{"formula": "ZrTi2Se6", "sg": "C2/m", "xc": "r2SCAN+rVV10", "mean Bader basin volume V_Bader of Zr [Å3]": 13.0, "mean Bader basin volume V_Bader of Ti [Å3]": 9.6, "mean Bader basin volume V_Bader of Se [Å3]": 30.6}
{"formula": "NiSc7I12", "sg": "R-3", "xc": "r2SCAN+rVV10", "mean Bader basin volume V_Bader of Ni [Å3]": 29.9, "mean Bader basin volume V_Bader of Sc [Å3]": 12.4, "mean Bader basin volume V_Bader of I [Å3]": 43.6}
{"formula": "NOF", "sg": "P212121", "xc": "r2SCAN+rVV10", "mean Bader basin volume V_Bader of N [Å3]": 10.5, "mean Bader basin volume V_Bader of O [Å3]": 13.9, "mean Bader basin volume V_Bader of F [Å3]": 15.7}
{"formula": "Ca4Al", "sg": "Ibam", "xc": "r²SCAN", "mean Bader basin volume V_Bader of Ca [Å3]": 29.9, "mean Bader basin volume V_Bader of Al [Å3]": 62.6}
{"formula": "BaCu2Si", "sg": "Cmcm", "xc": "r²SCAN", "mean Bader basin volume V_Bader of Ba [Å3]": 28.8, "mean Bader basin volume V_Bader of Cu [Å3]": 18.4, "mean Bader basin volume V_Bader of Si [Å3]": 18.7}
{"formula": "Sc2NiGe", "sg": "P21/m", "xc": "r²SCAN", "mean Bader basin volume V_Bader of Sc [Å3]": 11.7, "mean Bader basin volume V_Bader of Ni [Å3]": 21.6, "mean Bader basin volume V_Bader of Ge [Å3]": 26.3}
{"formula": "Cr4Al3", "sg": "I4/mmm", "xc": "r²SCAN", "mean Bader basin volume V_Bader of Cr [Å3]": 14.2, "mean Bader basin volume V_Bader of Al [Å3]": 12.6}
{"formula": "C8H9I3O2Te", "sg": "P-1", "xc": "r2SCAN+rVV10", "mean Bader basin volume V_Bader of C [Å3]": 10.1, "mean Bader basin volume V_Bader of H [Å3]": 6.8, "mean Bader basin volume V_Bader of O [Å3]": 14.3, "mean Bader basin volume V_Bader of Te [Å3]": 28.8, "mean Bader basin volume V_Bader of I [Å3]": 47.1}